DFT results

At the rev-vdW-DF2//r2SCAN+rVV10 level, aniline adsorbed on Si(100)-(2×1), with one Br on each dimer atom (adsorbed as the whole molecule, 0.85 per square nanometre) (remark: not checked against measurements) shows an electronic adsorption energy ΔE_ads, exothermic negative of -0.42 eV. According to r2SCAN+rVV10//rev-vdW-DF2, AlCl3 adsorbed on the Al/Ni-terminated (110) surface of NiAl at an acetylacetonate precoverage of 2.4 nm⁻² (1.64 nm² cell, acac: acetylacetonate) (remark: the same calculation in rev-vdW-DF2 missed its lab check on clean surfaces) has an adsorbate binding energy (negative = attractive) of -1.92 eV. According to rev-vdW-DF2//r2SCAN+rVV10, trisilylamine adsorbed on GaN(0001), with OH on three in four of the top Ga atoms and H2O on the rest (adsorbed as the whole molecule, 0.95 per square nanometre) (remark: not checked against measurements; the slab has an unscreened polarization field; the surface is metastable, as it has a lower form) has an electronic adsorption energy ΔE_ads, exothermic negative of -0.43 eV. At the r2SCAN+rVV10 level, SiF4/hydroxylated m-HfO2(001), bridging OH density 7.6 nm⁻² (adsorbed as the whole molecule, 0.95 per square nanometre) (remark: not checked against measurements) shows an electronic adsorption energy ΔE_ads, exothermic negative of -1.53 eV.